First-principles data

gaseous Hf(NH2)(NMe2), name: amido(dimethylamido)hafnium; ωB97X-D3(BJ); zero-point vibrational energy 2.884 eV